Simulation summary

CeNi5Si3 (space group Cmcm) was studied in GGA-PBE, where its theoretical density equals 6.84 g/cc, its energy above the convex hull of competing phases equals -1 meV atom⁻¹, its cohesion energy equals 5.32 eV per atom and its total DOS at the Fermi energy equals 1.14 per eV per atom.
K2LiNbO4 (space group Pc) was studied in r²SCAN, where its theoretical density equals 2.99 g/cc and its cohesion energy equals 5.08 eV per atom.
Within GGA-PBE, CaSb2O6 (calcium metaantimonate) (space group P4_2/mnm) is found to have a theoretical density of 5.42 g/cc and a cohesion energy of 4.62 eV per atom.
When BaThO3 (cubic perovskite, Pm-3m) is measured, the density is 7.63 g/cm³ (theoretical density). Within r²SCAN, BaThO3 (barium thorate) (space group Pnma) is found to have a theoretical density of 8.05 g/cc and a cohesion energy of 6.87 eV per atom.
Within r²SCAN+rVV10, K2NiP2 (space group Cmcm) is found to have a theoretical density of 2.77 g/cc, an energy above the convex hull of competing phases of -32 meV atom⁻¹ and a cohesion energy of 3.35 eV per atom.
In experiments on Li4PbO4 (Cmcm), the density is 4.98 g/cm³ (orthorhombic). Li4PbO4 (lithium orthoplumbate) (space group Cmcm) was studied in r²SCAN, where its theoretical density equals 5.08 g/cc, its energy above the convex hull of competing phases equals -13 meV atom⁻¹ and its cohesion energy equals 4.02 eV per atom.
Measurements on Li2CuO2 (Immm) find a density of 3.68 g/cm³ (single crystal, X-ray diffraction). Li2CuO2 (lithium cuprate) (space group Immm) was studied in r²SCAN, where its theoretical density equals 3.75 g/cc and its cohesion energy equals 4.10 eV per atom.
Measurements on InOCl (Pmmn) find a density of 4.64 g/cm³. InOCl (indium oxychloride) (space group Pmmn) was studied in optB86b-vdW, where its theoretical density equals 4.66 g/cc and its energy above the convex hull of competing phases equals -4 meV atom⁻¹.
Al2SiCN2 (space group P3m1) was studied in r²SCAN, where its theoretical density equals 3.26 g/cc, its energy above the convex hull of competing phases equals 27 meV atom⁻¹ and its cohesion energy equals 6.00 eV per atom.
KCuTe (space group P6_3/mmc) was studied in r²SCAN, where its theoretical density equals 4.46 g/cc and its energy above the convex hull of competing phases equals -20 meV atom⁻¹.
Within r²SCAN, Mn5B2P (space group I4/mcm) is found to have a theoretical density of 6.84 g/cc, an energy above the convex hull of competing phases of 10 meV atom⁻¹, a cohesion energy of 4.42 eV per atom and a total DOS at the Fermi energy of 0.56 per eV per atom.
Within r²SCAN+U, Na3Fe2(PO4)3 (space group C2/c) is found to have a theoretical density of 3.25 g/cc and an energy above the convex hull of competing phases of 0 meV atom⁻¹.
TlC19F5 (space group P3) was studied in r²SCAN+rVV10, where its theoretical density equals 3.24 g/cc, its energy above the convex hull of competing phases equals 29 meV atom⁻¹ and its cohesion energy equals 6.66 eV per atom.
Within r²SCAN, CaAu2Zn (space group Cmcm) is found to have a theoretical density of 10.51 g/cc, an energy above the convex hull of competing phases of -1 meV atom⁻¹, a cohesion energy of 3.23 eV per atom and a total DOS at the Fermi energy of 0.36 per eV per atom.
RhNb3S6 (space group P6_322) was studied in r²SCAN, where its theoretical density equals 5.46 g/cc, its energy above the convex hull of competing phases equals -1 meV atom⁻¹, its cohesion energy equals 5.44 eV per atom and its total DOS at the Fermi energy equals 0.29 per eV per atom.
Within r²SCAN, Ho3Mg3CuAu2H3 (space group P-62m) is found to have a theoretical density of 8.64 g/cc and a total DOS at the Fermi energy of 0.485 per eV per atom.